Computed values

r2SCAN + transition-state theory with a kT/h prefactor gives an O vacancy near the o-Hf₀.₅Zr₀.₅O₂(100)/a-Al₂O₃ interface (0.0 Å into the amorphous Al2O3 from interface 1, total charge 0, reaction: among the atoms of the O vacancy + H2, a step that breaks Al-H and Al-H and forms Zr-H and Hf-H) (remark: one path at one site in one model; a more direct path may be much lower; a higher saddle may be missing; more than one step, with one saddle converged; not checked against measurements) a log10 of the forward rate constant (s⁻¹) from the ZPE-corrected barrier at 125 °C of 0.1 and a log10 of the forward rate constant (s⁻¹) from the ZPE-corrected barrier at 400 °C of 5.6.